Within r2SCAN on HSE06 geometries, the F–vacancy complex (F_N–V_Ga) in GaN (charge +1, spin 1, about Cs symmetry, nucleus: Ga with 4 N at 1.88 to 1.99 Å, 3.29 Å from the atom with the most spin, mean of 2 alike) (remark: the ground state is unsure) is found to have a CQ(⁶⁹Ga) of -20.9 MHz and a spin density integrated over the atom's Voronoi cell of -0.002 electrons.